First-principles data

Within PBEsol, perovskite SrTiO3 ((110) film at -0.5% biaxial strain, space group P1, pseudocubic axes a ≤ b) (remark: not checked against measurements; functionals disagree on whether it's polar; the cell is polar, so this may be a frozen ferroelectric's response; its symmetry isn't settled; omits the quantum motion that keeps real SrTiO3 non-polar) is found to have an ionic polarization from formal charges of 9.6 μC/cm².